r2SCAN+rVV10 gives the reaction Ge-Ge + HCl → Ge-Cl + H-Ge of one molecule with one Ge-Ge bond in amorphous phase of GeSe (at one 2.52 Å bond picked as typical, with the attacked Ge bonded to 4 Ge, and the leaving Ge to 2 Se and 2 Ge at angles of 85°, 114° and 120° to the bond, with the molecule beside it, before it reacts) (remark: a learned potential made the glass) a Bader charge on the attacked Ge atom of 0.08 e, a QTAIM charge of the leaving Ge atom of 0.55 e, a net atomic charge of the molecule's Cl from Bader analysis of -0.42 e and a q$_{Bader}$(transferred H) of 0.33 e.